DFT results

HSE06 gives the P$_{Si}$–C$_{i}$ pair in 4H-silicon carbide in P6$_{3}$mc (4H polytype, charge 0, spin 1/2, on the hexagonal site of Si, about Cs symmetry, nucleus: C with 1 C at 1.40 Å, 1 P at 1.67 Å and 2 Si at 1.99 to 2.21 Å, part of the defect and with the most spin) a principal ¹³C hyperfine coupling constant of smallest magnitude of -6.96 MHz, a middle principal component of the carbon-13 HFC tensor (ordered by magnitude) of -7.64 MHz, a largest-magnitude principal component of the carbon-13 HFC tensor of 127 MHz and a core polarisation term of the ¹³C isotropic HFCC of -51.7 MHz.
HSE06 predicts that the B$_{C}$–V$_{C}$ pair in cubic diamond (carbon) (charge 0, spin 1/2, about Cs symmetry, nucleus: C with 4 C at 1.50 to 1.56 Å, 1.5 Å from the atom with the most spin, mean of 2 alike) (remark: may be spin-contaminated) has a principal ¹³C hyperfine coupling constant of smallest magnitude of -13.6 MHz, a middle principal component of the carbon-13 HFC tensor (ordered by magnitude) of -16.6 MHz, a largest-magnitude principal component of the carbon-13 HFC tensor of -17.6 MHz and a core polarisation term of the ¹³C isotropic HFCC of 1.90 MHz.